gallium(III) nitride (GaN), antisite Ga on the N sublattice, in its lowest form at each charge by HSE06 hybrid DFT (remark: not checked against measurements) => lowest eigenvalue of the elastic dipole tensor in charge state +1, with the Fermi level at the VBM (positive for lattice expansion) 21.6 eV, intermediate principal component of the defect elastic dipole in charge state +1, Fermi energy at the valence-band maximum, positive for a defect that expands the host 22.9 eV, largest elastic dipole eigenvalue at charge +1, Fermi energy at the valence-band maximum (positive if the lattice expands) 22.9 eV
a shorted capacitor of polar (Pca21) Hf0.5Zr0.5O2 (001) between W(110) electrodes, 8 cation planes thick, ordered alloy, bcc W strained to fit the film, abrupt single-domain model, polarization counted from cubic fluorite, with 1/2 N added for each outermost cation at its top interface by RPBE on r2SCAN+rVV10 geometries (remark: not checked against measurements) => difference in average electron barrier height of the two interfaces (polarization up minus down) -0.12 eV, energy of the up-polarized state relative to the down-polarized state 0.04 J/m²
hydroxylated m-HfO2(-111) slab with 2.3 singly coordinated and 2.3 bridge-bonded OH groups per nm² of surface, O atom (bonded to C, and to Hf of the surface) of intact adsorbed CF3COOH, coverage 0.76 per nm² by r2SCAN ΔSCF on r2SCAN+rVV10 geometries (remark: its lab check passed, but had no case like this; at best metastable, as a reacted form is lower; a bond of the surface opens) => BE(O 1s) relative to E_vac of the surface prior to adsorption (single-line experimental calibration) 536.31 eV, O 1s chemical shift referenced to the substrate's own O 1s line 1.11 eV, O 1s initial-state shift vs. the substrate line 0.04 eV, final-state term of ΔEB(O 1s) relative to the substrate peak 1.07 eV
α-cristobalite SiO2(101) at a coverage of 4.9 NH2 nm⁻², band of the rock of NH2 bonded to Si (one mode per cell) at the reacting site before the step N-H* + SiMe3(NMe2) → N-SiMe3* + HNMe2, 1.6 nm² cell by r2SCAN+rVV10 (remark: such values missed their lab check in r2SCAN+rVV10; one of several forms of this termination) => harmonic wavenumber 914 cm-1, harmonic wavenumber after deuteration (H → D) 764 cm-1
amorphous SiO2 with one OH group per six Si atoms (Si36O75H6 model), reaction Si-OH + H2O → Si-OH + H2O of one molecule with one Si-OH bond, at one 1.62 Å bond picked as typical, with the attacked Si bonded to 4 O, and the leaving O to 1 H and 1 Si at an angle of 118° to the bond by r2SCAN+rVV10 (remark: this method missed its lab check on reaction energies; the glass is a bond-switching model; an exchange, so it measures only a rearrangement of the glass) => energy of reaction (referenced to the free gas and pristine glass, with the byproduct desorbed to the gas phase, negative when favorable) 0.00 eV
vanadium mononitride (VN) in P-6m2, vanadium diffusion via vacancies, self-diffusion by r2SCAN meta-GGA (remark: not checked against measurements; activation energies built on it missed their lab check) => migration barrier in all three dimensions 2.55 eV
indium(III) arsenide (InAs) in F-43m, Zr substituting for In at the (110) antiphase boundary, after sliding sideways from the ideal structure, charge +1 by r2SCAN meta-GGA => Bader charge of Zr at the site nearest the fault plane 1.62 e, nearest-neighbour distance of Zr at the site closest to the fault plane 2.579 Å, Bader charge of Zr far from the fault 1.78 e, Zr nearest-neighbour distance far from the fault plane 2.615 Å
the reaction SiH3* → SiH2* + H* on Si-terminated tetragonal WSi2(112) by rev-vdW-DF2 (remark: not checked against measurements) => ΔE of reaction with adsorbates at infinite separation -0.42 eV
rutile cell of 16 TiO2 formula units with 1 Ti replaced with Pb and 1 O atom removed, lowest arrangement found, stress-free, space group Cm by r2SCAN+rVV10 (remark: not checked against measurements; the rutile cell is partly reconstructed; the rutile cell can't hold a distortion that may lower it) => fractional contribution of oxygen to the valence band edge 0.97, titanium character of the conduction-band-edge states 0.95, oxygen character of the conduction-band-edge states 0.05
gaseous SiHFBrI, name: bromofluoroiodosilane by B2GP-PLYP-D3(BJ)//ωB97X-D3(BJ) => vertical IE 10.11 eV, adiabatic IE 9.84 eV
amorphous InGaZnO4 of low density (5.53 g/cm³), O atom (bonded to 1 In and 2 Ga; 2.74 Å from the defect) at interstitial H (charge -1; as a hydroxyl; nearest metals Ga at 2.3 Å, Ga at 2.4 Å, Ga at 3.0 Å, Ga at 3.0 Å and Ga at 3.1 Å) by r2SCAN meta-GGA (remark: not checked against measurements; a learned potential made the glass; metals trap two of the electrons, and in HSE06 such forms are almost never as stable as charge +1; includes a lasting rearrangement of the glass; without the cell's charged background, about 0.2 eV higher per unit of positive charge; with the core hole its sign may differ) => initial-state chemical shift of the O 1s binding energy from its mean in the defect-free film 0.34 eV, initial-state O 1s core-level shift (CLS) from the same atom's binding energy in the pristine structure 0.00 eV
bare Ta(110), ordered monolayer of the thiol C2H6S (R-SH → RS* + ½ H2, R = ethyl), 5.21 molecules per nm², 2 per cell by rev-vdW-DF2 => average number of bonds anchoring the adsorbate to the surface 3.5 per molecule, bond length ⟨r(S_mol–Ta_surf)⟩ 2.53 Å
non-crystalline Si3N4 with 4.3 surface NH2 and 4.3 surface NH per square nanometer, HfI4 adsorbed on a full inhibitor layer of acetic acid (bound by AcOH + NH2* → C2H3O2* + NH3; 4.3 per nm²), 1.16 nm² cell, gas at 10 Pa by transition-state theory on optB88-vdW//r2SCAN+rVV10 (remark: not checked against measurements; one patch of a glass that a learned potential made; the slab has a lower form; with estimated vibrations) => log10 of the equilibrium site occupancy (fraction of sites) by the intact molecule at 250 °C, neglecting reactions -2.2
decomposition of chemisorbed or physisorbed HN(CH3)2 to surface-bound N(CH3)2 and H on Ni/Si-terminated NiSi(111) by rev-vdW-DF2 => breaking N-H bond distance at the TS 1.52 Å, magnitude of the TS imaginary frequency with the slab atoms held fixed 1098 cm-1, net charge on the adsorbate at the saddle point (Bader partitioning) -0.65 e, ΔE_ZPE‡ for the forward reaction -0.23 eV
the reaction SiH2Cl2* → SiHCl2* + H* on Si-terminated C54-TiSi2(111) precovered with 8.8 Br per nm², 1.36 nm² cell by rev-vdW-DF2 (remark: this method missed its lab check on clean surfaces' barriers; the layer has a lower arrangement that the search missed; the surface itself rearranges; counts from the reactant's rearranged layer; the top may be too high, as its layer is in a higher form than the reactant's; the search may have missed a lower arrangement of the layer; may include a further rebuilding of the surface; the layer is metastable) => Ea,app (from the gas-phase reactant) 1.51 eV
antipolar o-Hf0.5Zr0.5O2 (211) film (Pbca, freestanding, 4 cation layers thick), indexed on a 10.0 × 5.2 × 5.1 Å cell, Hf and Zr in alternate planes, bare by one-shot HSE06 on r2SCAN+rVV10 orbitals and geometries (remark: not checked against measurements) => surface energy γ (mean of both faces) 1.2 J/m², relative energy ΔE referenced to monoclinic P21/c bulk 474.4 meV per cation, total energy of the corresponding bulk phase relative to the bulk m-phase (P21/c) 54.8 meV per cation